Calculated properties

| compound | space group | functional | real part ε$_1$ of the complex permittivity for 633 nm light | imaginary part of the dielectric constant at a wavelength of 633 nm |
|---|---|---|---|---|
| hexagonal As1 Hg1 K1 | P6$_3$/mmc | r2SCAN+rVV10 | 8.7 | 4.9 |
| CaIr2Zn4 | I4/mmm | DFT-r2SCAN | -4.4 | 7.8 |
| tetragonal Ru5 Si1 V4 | P4/mmm | DFT-r2SCAN | 12 | 32 |
| monoclinic Al8 Ir2 Zn1 | C2/m | DFT-r2SCAN | 8.5 | 25 |
| tetragonal Ag1 Al2 Ba1 Sn1 | I4mm | DFT-r2SCAN | 8.3 | 29 |
| Y6Pt5Ag | Immm | DFT-r2SCAN | -4.0 | 8.4 |
| In2Rh2O7 | Fd-3m | DFT-r2SCAN | 6.6 | 1.3 |
| tetragonal Au6 Cu1 | P4/mmm | DFT-r2SCAN | -10 | 9.4 |
| trigonal Al2 Ge2 Mg1 | P$\bar{3}$m1 | DFT-r2SCAN | 29 | 7.1 |
| TbPo | Fm-3m | r2SCAN+rVV10 | -1.1 | 3.9 |
| orthorhombic H2 Na1 Pd3 | Cmmm | DFT-r2SCAN | -0.32 | 15 |
| tetragonal C1 Ga1 Sc2 V1 | P4/mmm | DFT-r2SCAN | 9.6 | 19 |